Pd₃Sr₂Zn₆ (P-62m) by r²SCAN => main component Vzz of the EFG tensor at Sr -0.65 ×10²¹ V/m², ηQ(Sr) 0.00, Sr quadrupolar coupling constant CQ (absolute value) 4.81 MHz, highest zero-field quadrupole resonance frequency of the Sr nuclei 0.801 MHz, main component Vzz of the EFG tensor at Pd -6.73 ×10²¹ V/m², ηQ(Pd) 0.27